{"compound": "KCuMoN2", "space_group": "P-4m2", "system": "-0.5% uniaxial strain along [100]", "method": "BLYP", "DOS within ~0.2 eV of E_F [states/eV per atom]": 0.570}
{"compound": "PbGe₂C", "space_group": "P3m1", "method": "r2SCAN", "DOS within ~0.2 eV of E_F [states/eV per atom]": 0.436, "mean Fermi velocity ⟨v_F⟩ [10⁵ m/s]": 7.519}
{"compound": "Nb₂MoN₃", "space_group": "Immm", "method": "PBEsol", "DOS within ~0.2 eV of E_F [states/eV per atom]": 0.580}
{"compound": "W₄Nb", "space_group": "C2/m", "method": "LDA", "DOS within ~0.2 eV of E_F [states/eV per atom]": 0.409}
{"compound": "ZnAgCa", "space_group": "C2/m", "system": "ε_biax = -0.75% in the (001) plane", "method": "PBEsol", "DOS within ~0.2 eV of E_F [states/eV per atom]": 0.554, "elastic strain energy [meV atom⁻¹]": 0.880, "mean in-plane stress σ_∥ (positive = tensile) [GPa]": -0.686}
{"compound": "TaNbCN", "space_group": "P4/mmm", "system": "+2.4% biaxial strain in the (100) plane, other dimensions held", "method": "PBEsol", "DOS within ~0.2 eV of E_F [states/eV per atom]": 0.410, "mean Fermi velocity ⟨v_F⟩ [10⁵ m/s]": 8.222, "elastic strain energy [meV atom⁻¹]": 28.11, "mean in-plane stress σ_∥ (positive = tensile) [GPa]": 17.02}
{"compound": "ordered Sn₀.₅Ge₀.₂₅Si₀.₂₅", "space_group": "P3m1", "system": "+3% [0001] uniaxial strain", "method": "PBEsol", "DOS within ~0.2 eV of E_F [states/eV per atom]": 0.270, "mean Fermi velocity ⟨v_F⟩ [10⁵ m/s]": 4.936}
{"compound": "Au3CuSn4", "space_group": "P2/m", "system": "-1.6% biaxial strain in the (010) plane", "method": "PW91", "DOS within ~0.2 eV of E_F [states/eV per atom]": 0.328}
{"compound": "WZrHf₂C₄", "space_group": "C2/m", "method": "LDA", "DOS within ~0.2 eV of E_F [states/eV per atom]": 0.306}
{"compound": "PtGe2", "space_group": "Pnnm", "method": "PBE", "DOS within ~0.2 eV of E_F [states/eV per atom]": 0.372}
{"compound": "InTe", "space_group": "F4̄3m", "method": "PBE", "DOS within ~0.2 eV of E_F [states/eV per atom]": 0.830, "mean Fermi velocity ⟨v_F⟩ [10⁵ m/s]": 4.020}
{"compound": "CoCuSi2", "space_group": "Pmn21", "method": "LDA", "DOS within ~0.2 eV of E_F [states/eV per atom]": 0.356}
{"compound": "L12 SnPt₃", "method": "LDA", "DOS within ~0.2 eV of E_F [states/eV per atom]": 0.289, "mean Fermi velocity ⟨v_F⟩ [10⁵ m/s]": 3.238}
{"compound": "Sr2GaAl2Ge", "space_group": "Pmm2", "system": "+1.5% biaxial strain in the (100) plane, other dimensions held", "method": "PBEsol", "DOS within ~0.2 eV of E_F [states/eV per atom]": 0.358, "elastic strain energy [meV atom⁻¹]": 3.504, "mean in-plane stress σ_∥ (positive = tensile) [GPa]": 1.586}
{"compound": "Sn₂Ge₅Pb", "space_group": "P3m1", "method": "PBEsol", "DOS within ~0.2 eV of E_F [states/eV per atom]": 0.115}
{"compound": "NiAs-type MoN", "space_group": "P6₃/mmc", "system": "applied [0001]–[112̄0] shear of +4.5%", "method": "PBE", "DOS within ~0.2 eV of E_F [states/eV per atom]": 0.471, "mean Fermi velocity ⟨v_F⟩ [10⁵ m/s]": 6.791}